| compound | space group | case | functional | remark | result |
|---|---|---|---|---|---|
| Ag diffusion along the Σ3(111)[11̄0] symmetric tilt GB in fcc Cu | - | - | DFT-r2SCAN | this method missed its lab check | Arrhenius activation energy for diffusion along [11̄0], including any point-defect formation term 1.78 eV; Arrhenius activation energy for diffusion along [112̄], including any point-defect formation term 1.78 eV; minimum activation energy over directions, referenced to bulk diffusion -0.02 eV; E_a,gb(min) − E_a,bulk + ΔE_seg -0.02 eV |
| hydroxylated α-Al₂O₃(0001) surface with 15.3 bridging OH groups per nm² | - | band of the O-H stretch of weakly hydrogen-bonded OH bonded to two Al (one mode per cell) at the reacting site after the step O-H* + SiPh(OMe)3 → O-SiPh(OMe)2* + MeOH, cell area 1.4 nm² | rev-vdW-DF2 | the product may have lower forms | average length of the bonds undergoing the stretching vibration 0.971 Å |
| IrO₂ | P4₂/mnm, tetragonal | B interstitial (Bᵢ), lowest-energy site, B coordinated by 4 O, relative to α-rhombohedral B | PBEsol on rescaled r²SCAN geometries | not checked against measurements | solution energy E_sol excluding zero-point energy 0.03 eV |
| OH-terminated α-quartz SiO₂(0001) with 9.7 OH nm⁻² as geminal silanols | - | C atom (in a molecule with no bond to the surface; bonded to 2 O and C) of intact adsorbed acetic acid, coverage = 0.70/nm2 | r²SCAN ΔSCF on r²SCAN+rVV10 geometries | not checked against measurements | ΔBE_initial-state(C 1s) vs. C bonded to 2 O and C in AcOH(g) 1.41 eV |
| Al3Ti | I4/mmm | free-standing 1.13 nm thick (101) film, D022 structure, 13 atomic layers, both faces Al-terminated and cut 0.87 Å above the next Al layer, 300 K, current along [1-1-1] | PBEsol on rescaled r²SCAN geometries | not checked against measurements | G_ball/W (ΔE_F = -0.2 eV) 7.23 G₀/nm; G_ball/W (ΔE_F = -0.1 eV) 6.65 G₀/nm; G_ball/W (ΔE_F = +0.1 eV) 4.43 G₀/nm; G_ball/W (ΔE_F = +0.2 eV) 4.08 G₀/nm |
| wurtzite AlN | - | complex formed by an Y-on-Al substitution and an O-on-N substitution (Y_Al–O_N), charge 0, spin 1/2, about C1 symmetry, nucleus: Al with 4 N at 1.87 to 1.90 Å, 3.09 Å from the atom with the most spin | r²SCAN on HSE06 geometries | this charge is never the stable one | ²⁷Al C_Q 1.92 MHz; site spin magnetisation (Voronoi-cell integration) 0.011 electrons |
| NiSi₂ | Fm3̄m, cubic | solute Cu atoms, Δμ_i ≤ 0 and vacancy E_f ≥ 0 as the only bounds on the rich limits, no limits from other compounds | RPBE on r²SCAN geometries | the same calculation in r2SCAN missed its lab check; this route is in doubt | activation energy for Ni-vacancy-mediated diffusion at equilibrium under Ni-rich conditions, referenced to the most stable site 7.55 eV; Si-rich equilibrium activation enthalpy of diffusion via V_Ni, with its most stable site as the zero of energy 5.21 eV |
| the reaction H2* + F* → HF* + H* on Al-terminated D023-ZrAl3(110) | - | - | RPBE//rev-vdW-DF2 | not checked against measurements | reaction energy for separately adsorbed reactants and products 1.34 eV |